Calculated properties

At the r2SCAN+rVV10 level, polar Pca2₁ ZrO2 with cation-site fractions of 6.25% Ca and 12.5% Nb (stress-free, one quasi-random Zr26Nb4Ca2O64 cell, single domain, axis 1 the long one and 3 along the polarization as counted from fluorite) (remark: not checked against measurements) shows a C44 of 78 GPa, a C55 of 76 GPa and a C66 of 112 GPa.
According to HSE, polar Pca2₁ Hf0.5Zr0.5O2 with cation-site fractions of 6.25% Mg and 12.5% Nb (stress-free, one quasi-random Hf13Zr13Nb4Mg2O64 cell, single domain, axis 1 the long one and 3 along the polarization as counted from fluorite) (remark: not checked against measurements) has a C44 of 86 GPa, a C55 of 73 GPa and a C66 of 114 GPa.